## MoSi₂ (space group I4/mmm, tetragonal), cleavage through a sheet of Ir on Mo sites in the (001) plane, C11b structure, 2.44 Ir per nm² or 1 per 4 primitive cells of the plane, neutral cell, cut between atomic planes 1.33 Å apart, with Si outermost on both sides
RPBE on rescaled r2SCAN geometries results
remark: not checked against measurements
change in the rigid work of separation per Ir atom (from the pure crystal's): -1.21 eV
peak traction (in rigid separation, estimated at r2SCAN's peak opening): 30.1 GPa
relative change in the peak traction (from the pure crystal's, estimated at r2SCAN's peak opening): -6.4 %